Sr3Cu2Zn2As4 in P-3m1, neutral As vacancy (4-fold site), 33-atom cell, from the pure elements / GGA-PBEsol / formation energy: 2.77 eV
Nb4NiAs in P4/mcc / rMS-RPBEl / density of states within about 0.4 eV of the Fermi level: 0.844 states/eV per atom
Nb2Si(100) in I4/mcm, 12.3 Å thin film / GGA-PBEsol / work function: 3.77 eV
La4In3(11-20) in R-3, 14.6 Å thin film / HSE / work function: 2.68 eV
TiAu2Cu in P4/mmm / HSE / density of states within about 0.2 eV of the Fermi level: 0.366 states/eV per atom / spin polarisation near the Fermi level: 6.84 % / largest spin moment on one atom: 0.815 μB
ordered Cd0.5Zn0.5I2 in P-4m2, Te incorporated on the I sublattice (next to 2 Cd), 1 in every 16 substituted / MACE-MPA-0+D3(BJ) (machine-learned potential) / substitution energy: 1.74 eV
Y2ZnAl in Fm-3m, Mg substituting for Zn, 1 in 8 / GGA-PBEsol / substitution energy: 0.30 eV
Zr3Co8In in P3m1, Fe incorporated on the Co sublattice (site 2 of 4), 1 in every 24 substituted / N12 (remark: doubtful: it includes the strain energy of another functional's geometry) / substitution energy: 0.23 eV
MoMn2Al, (110)-oriented film, thickness ≈ 8 Å / GGA-PBEsol / lattice constant a: 4.165 Å / lattice constant b: 5.753 Å / mean distance to the nearest neighbour: 2.474 Å / height between the outermost atoms: 6.698 Å
KRh2P2 in I4/mmm / HSE / density of states within about 0.2 eV of the Fermi level: 0.226 states/eV per atom
Ta2NbGa2 in P4/mbm, Ti incorporated on the Ta sublattice, 1 in every 12 substituted / mBEEF (remark: doubtful: the cell isn't fully relaxed) / density of states within about 0.4 eV of the Fermi level: 0.402 states/eV per atom
CuAl2-type Ta2Ni, Ge incorporated on the Ni sublattice, x_Ge = 12.5% / TASK / density of states within about 0.4 eV of the Fermi level: 0.748 states/eV per atom
ordered Cd0.6Hg0.4S0.6Se0.4 in C2, Tl incorporated on the Hg sublattice, 1 in every 6 substituted / DFT-LDA (remark: doubtful: it includes the strain energy of another functional's geometry) / substitution energy: 0.47 eV
Ba8Pt3Pd2 in C2/m, neutral antisite Pd on the Pt sublattice (site 2 of 2), 26-atom cell, μ_i = μ_i(pure element) / r²SCAN / formation energy: 0.75 eV
Cu2HfP2(10-11) in P-3m1, 8.6 Å thin film / vdW-DF2 / density of states within about 0.2 eV of the Fermi level: 0.433 states/eV per atom
CuGa3Al2O8 in Imm2, S incorporated on the O sublattice (next to 2 Al and 2 Ga), 1 in every 16 substituted / GGA-PBEsol / computed gap between filled and empty levels: 0.000 eV
Sc4In2AlN7 in Cm, neutral missing In atom (site 2 of 2), supercell size: 42 atoms / r2SCAN+D3(BJ)-ATM (remark: doubtful: the moment doesn't fit the electron count, so bands are partly filled on this k-mesh) / net spin moment of the cell: 2.259 μB / largest spin moment on one atom: 0.461 μB
Ge6SSe3Te2 in P3m1, neutral antisite S on the Se sublattice (site 2 of 3), 36-atom cell, μ_i = μ_i(pure element) / HSE (remark: doubtful: it includes the strain energy of another functional's geometry) / formation energy: 0.15 eV
Sc2IrPt in P4/mmm, (110) surface, 6.8 Å film / r²SCAN (remark: doubtful) / density of states within about 0.2 eV of the Fermi level: 0.601 states/eV per atom
CoGaSn in Ima2 / PET-OMat-S (machine-learned potential) / elastic Debye temperature: 304.7 K
TaCuGe(001) in Pnma, 7.4 Å thin film / HSE / density of states within about 0.2 eV of the Fermi level: 0.385 states/eV per atom
Sc3GeTe2(010) in C2/c, 18.1 Å thin film / r²SCAN / mean distance to the nearest neighbour: 2.773 Å / distance between the film's outermost nuclei: 16.83 Å / shortest distance between two atoms: 2.646 Å
gamma-tellurium dioxide, P incorporated on the O sublattice (next to 1 Te), 1 in every 16 substituted / WC / net spin moment of the cell: 1 μB / largest spin moment on one atom: 0.306 μB
EuRh2Ge2 in I4/mmm / HSEsol / net magnetic moment: 1.41 μB per atom
GaBN2(11-20) in P3m1, 8.6 Å thin film / HSE / ionization potential: 5.79 eV
magnesium sulphide(100) in P42/mnm, 10.2 Å thin film / DFT-LDA / ionization potential: 6.70 eV
Cs2PdH2 in I4/mmm / HSE / volume: 27.8 Å³ per atom
manganese aluminum in Pm-3m, Mg incorporated on the Al sublattice, 1 in every 16 substituted / r²SCAN / substitution energy: 0.72 eV
FePd2Ni5 in I4/mmm, (100) surface, 7.3 Å film / HSE (remark: doubtful: it includes the strain energy of another functional's geometry) / surface energy: 1.55 J/m²
Nb4W3 in Cm, (010) surface, 8.0 Å film / HSE / density of states within about 0.2 eV of the Fermi level: 0.685 states/eV per atom
Sc2InAlN4 in P4/mmm, neutral In vacancy, 32-atom cell / DFT-LDA (remark: doubtful) / net spin moment of the cell: 0.301 μB / largest spin moment on one atom: 0.049 μB
RbCaCl3 in P4/mbm, (100) surface, 11.0 Å film / PET-OMat-S (machine-learned potential) / surface energy: 0.23 J/m²